DFT results

monoclinic hafnium oxide (P2_1/c), W-Sr pair (W_Hf–Sr_Hf), charge 0, atom: Sr with 7 O at 2.27 to 2.49 Å, part of the defect by DFT-r2SCAN -> net Bader charge on Sr in the ground state 1.59 e